Calculated properties

Boltzmann equation in PET-MAD, on a structure that the potential relaxed and DFT didn't predicts that Ag2MgGeS4 (I-4) (temperature: 300) has an orientationally averaged κph at T = 300 K from the BTE with MLIP force constants of 0.72 W/m·K, a κL along the highest-κL direction (BTE, MLIP, 300 K) of 0.75 W/m·K, a phonon thermal conductivity κph in the direction where it is lowest, from the Boltzmann equation with an ML potential at 300 K of 0.67 W/m·K, a κL anisotropy (max/min) at 300 K from the phonon BTE with an ML potential of 1.11, a Tr(κL)/3 of the isotope-pure crystal at 300 K from the phonon Boltzmann equation with an ML interatomic potential of 0.73 W/m·K and a phonon ⟨Γ/ω⟩ at 300 K (MLIP, BTE) of 5.43 %. Boltzmann equation in PET-OMat, on a structure that the potential relaxed and DFT didn't predicts that α-MnMoO4 (C2/m) (temperature: 300) (remark: without scattering by spins) has an orientationally averaged κph at T = 300 K from the BTE with MLIP force constants of 1.41 W/m·K, a κL along the highest-κL direction (BTE, MLIP, 300 K) of 1.55 W/m·K, a phonon thermal conductivity κph in the direction where it is lowest, from the Boltzmann equation with an ML potential at 300 K of 1.25 W/m·K, a κL anisotropy (max/min) at 300 K from the phonon BTE with an ML potential of 1.25, a Tr(κL)/3 of the isotope-pure crystal at 300 K from the phonon Boltzmann equation with an ML interatomic potential of 1.42 W/m·K and a MLIP lattice thermal conductivity in the a direction at 300 K from the phonon BTE of 1.49 W/m·K. Boltzmann equation in PET-MAD, on a structure that the potential relaxed and DFT didn't predicts that Na6MgCl8 (Fm-3m) (temperature: 300) has an orientationally averaged κph at T = 300 K from the BTE with MLIP force constants of 1.41 W/m·K, a κL along the highest-κL direction (BTE, MLIP, 300 K) of 1.41 W/m·K, a phonon thermal conductivity κph in the direction where it is lowest, from the Boltzmann equation with an ML potential at 300 K of 1.41 W/m·K, a κL anisotropy (max/min) at 300 K from the phonon BTE with an ML potential of 1.00, a Tr(κL)/3 of the isotope-pure crystal at 300 K from the phonon Boltzmann equation with an ML interatomic potential of 1.42 W/m·K and a phonon ⟨Γ/ω⟩ at 300 K (MLIP, BTE) of 5.21 %. Boltzmann equation in PET-MAD, on a structure that the potential relaxed and DFT didn't gives Ca2Zr3S8 (R-3m) (temperature: 300) an orientationally averaged κph at T = 300 K from the BTE with MLIP force constants of 4.11 W/m·K, a κL along the highest-κL direction (BTE, MLIP, 300 K) of 4.49 W/m·K, a phonon thermal conductivity κph in the direction where it is lowest, from the Boltzmann equation with an ML potential at 300 K of 3.34 W/m·K, a κL anisotropy (max/min) at 300 K from the phonon BTE with an ML potential of 1.35, a Tr(κL)/3 of the isotope-pure crystal at 300 K from the phonon Boltzmann equation with an ML interatomic potential of 4.14 W/m·K and a phonon ⟨Γ/ω⟩ at 300 K (MLIP, BTE) of 2.71 %. Boltzmann equation in PET-OMat, on a structure that the potential relaxed and DFT didn't gives MgCr2O4 (Fd-3m) (temperature: 300) an orientationally averaged κph at T = 300 K from the BTE with MLIP force constants of 51.43 W/m·K, a κL along the highest-κL direction (BTE, MLIP, 300 K) of 51.43 W/m·K, a phonon thermal conductivity κph in the direction where it is lowest, from the Boltzmann equation with an ML potential at 300 K of 51.43 W/m·K, a κL anisotropy (max/min) at 300 K from the phonon BTE with an ML potential of 1.00, a Tr(κL)/3 of the isotope-pure crystal at 300 K from the phonon Boltzmann equation with an ML interatomic potential of 52.50 W/m·K and a phonon ⟨Γ/ω⟩ at 300 K (MLIP, BTE) of 0.40 %. Boltzmann equation in PET-MAD, on a structure that the potential relaxed and DFT didn't predicts that stannite Cu2CdSiTe4 (temperature: 300) has an orientationally averaged κph at T = 300 K from the BTE with MLIP force constants of 5.33 W/m·K, a κL along the highest-κL direction (BTE, MLIP, 300 K) of 5.53 W/m·K, a phonon thermal conductivity κph in the direction where it is lowest, from the Boltzmann equation with an ML potential at 300 K of 4.95 W/m·K, a κL anisotropy (max/min) at 300 K from the phonon BTE with an ML potential of 1.12, a Tr(κL)/3 of the isotope-pure crystal at 300 K from the phonon Boltzmann equation with an ML interatomic potential of 5.42 W/m·K and a phonon ⟨Γ/ω⟩ at 300 K (MLIP, BTE) of 1.33 %. Boltzmann equation in PET-MAD, on a structure that the potential relaxed and DFT didn't gives ordered MgSe0.2S0.8 (I4/mmm) (temperature: 300) an orientationally averaged κph at T = 300 K from the BTE with MLIP force constants of 7.46 W/m·K, a κL along the highest-κL direction (BTE, MLIP, 300 K) of 8.18 W/m·K, a phonon thermal conductivity κph in the direction where it is lowest, from the Boltzmann equation with an ML potential at 300 K of 6.01 W/m·K, a κL anisotropy (max/min) at 300 K from the phonon BTE with an ML potential of 1.36, a Tr(κL)/3 of the isotope-pure crystal at 300 K from the phonon Boltzmann equation with an ML interatomic potential of 7.64 W/m·K and a phonon ⟨Γ/ω⟩ at 300 K (MLIP, BTE) of 2.27 %. Boltzmann equation in PET-MAD, on a structure that the potential relaxed and DFT didn't gives Zn2SiTe4 (I-4) (temperature: 300) an orientationally averaged κph at T = 300 K from the BTE with MLIP force constants of 5.77 W/m·K, a κL along the highest-κL direction (BTE, MLIP, 300 K) of 6.32 W/m·K, a phonon thermal conductivity κph in the direction where it is lowest, from the Boltzmann equation with an ML potential at 300 K of 4.67 W/m·K, a κL anisotropy (max/min) at 300 K from the phonon BTE with an ML potential of 1.35, a Tr(κL)/3 of the isotope-pure crystal at 300 K from the phonon Boltzmann equation with an ML interatomic potential of 5.98 W/m·K and a phonon ⟨Γ/ω⟩ at 300 K (MLIP, BTE) of 0.87 %. Boltzmann equation in PET-MAD, on a structure that the potential relaxed and DFT didn't predicts that AgIn2AsS2 (I-4m2) (temperature: 300) has an orientationally averaged κph at T = 300 K from the BTE with MLIP force constants of 1.02 W/m·K, a κL along the highest-κL direction (BTE, MLIP, 300 K) of 1.29 W/m·K, a phonon thermal conductivity κph in the direction where it is lowest, from the Boltzmann equation with an ML potential at 300 K of 0.49 W/m·K, a κL anisotropy (max/min) at 300 K from the phonon BTE with an ML potential of 2.63, a Tr(κL)/3 of the isotope-pure crystal at 300 K from the phonon Boltzmann equation with an ML interatomic potential of 1.02 W/m·K and a phonon ⟨Γ/ω⟩ at 300 K (MLIP, BTE) of 4.67 %. Boltzmann equation in PET-MAD, on a structure that the potential relaxed and DFT didn't predicts that MgSiN2 (Pna21) (temperature: 300) has an orientationally averaged κph at T = 300 K from the BTE with MLIP force constants of 48.56 W/m·K, a κL along the highest-κL direction (BTE, MLIP, 300 K) of 49.73 W/m·K, a phonon thermal conductivity κph in the direction where it is lowest, from the Boltzmann equation with an ML potential at 300 K of 46.42 W/m·K, a κL anisotropy (max/min) at 300 K from the phonon BTE with an ML potential of 1.07, a Tr(κL)/3 of the isotope-pure crystal at 300 K from the phonon Boltzmann equation with an ML interatomic potential of 50.60 W/m·K and a phonon ⟨Γ/ω⟩ at 300 K (MLIP, BTE) of 0.47 %. Boltzmann equation in PET-MAD, on a structure that the potential relaxed and DFT didn't predicts that Ca2BN (C2/m) (temperature: 300) (remark: without scattering by electrons; metallic, and in good metals electrons carry most of the heat; the lattice part leaves out scattering by electrons, so may be too high) has an orientationally averaged κph at T = 300 K from the BTE with MLIP force constants of 6.24 W/m·K, a κL along the highest-κL direction (BTE, MLIP, 300 K) of 8.70 W/m·K, a phonon thermal conductivity κph in the direction where it is lowest, from the Boltzmann equation with an ML potential at 300 K of 1.94 W/m·K, a κL anisotropy (max/min) at 300 K from the phonon BTE with an ML potential of 4.47, a Tr(κL)/3 of the isotope-pure crystal at 300 K from the phonon Boltzmann equation with an ML interatomic potential of 6.34 W/m·K and a MLIP lattice thermal conductivity in the a direction at 300 K from the phonon BTE of 2.00 W/m·K. Boltzmann equation in PET-MAD, on a structure that the potential relaxed and DFT didn't predicts that CaYO(BO3) (Pnma) (temperature: 300) has an orientationally averaged κph at T = 300 K from the BTE with MLIP force constants of 4.24 W/m·K, a κL along the highest-κL direction (BTE, MLIP, 300 K) of 6.63 W/m·K, a phonon thermal conductivity κph in the direction where it is lowest, from the Boltzmann equation with an ML potential at 300 K of 2.91 W/m·K, a κL anisotropy (max/min) at 300 K from the phonon BTE with an ML potential of 2.28, a Tr(κL)/3 of the isotope-pure crystal at 300 K from the phonon Boltzmann equation with an ML interatomic potential of 4.30 W/m·K and a phonon ⟨Γ/ω⟩ at 300 K (MLIP, BTE) of 2.02 %.